Computed values

We ran r2SCAN on ScMgAu2Zn2 (P-3m1) and found that its L* (CIELAB colour) is 77, its a* is 6, its CIELAB b* (+ yellow, − blue) is 3 and its CIE 1976 a,b chroma is 6. We ran r2SCAN on In4Sn4Bi (I4/mmm) and found that its L* (CIELAB colour) is 94, its a* is 0.00, its CIELAB b* (+ yellow, − blue) is 0.00 and its CIE 1976 a,b chroma is 0.00.